formula & system & method & remark & segregation energy to the 4th atomic layer from the 9th, under a dimer row (negative = energetically favored) [eV] \\
\hline
clean silicon (001) 2×1 surface under an equibiaxial in-plane strain of −3.0% & neutral In atom on Si's site, 2.22 nm² slab cell & rev-vdW-DF2//r²SCAN+rVV10 & r2SCAN+rVV10 missed its lab check; includes a rearrangement of the surface; may include the trapping of the dopant's carrier & -0.27 \\